Simulation summary

PBEsol run on ZrTe5, sheet (remark: doubtful: the k-points may have missed a band edge, or a crossing of bands) finished: electron affinity = 4.29 eV
PBEsol run on Ge3SSeTe (space group P3m1), (11-20) surface plane, 9.9 Å thin film finished: electron affinity = 4.14 eV
PBEsol run on baddeleyite TiO2, (001) surface plane, 4.9 Å thin film finished: electron affinity = 4.65 eV [experiment: TiO2 (phase not stated): electron affinity 4.1 eV]
HSE06@PBE run on HfZrP2ICl, sheet (remark: doubtful: the step to a band edge, which was taken from another method's bands, may not hold here) finished: electron affinity = 4.01 eV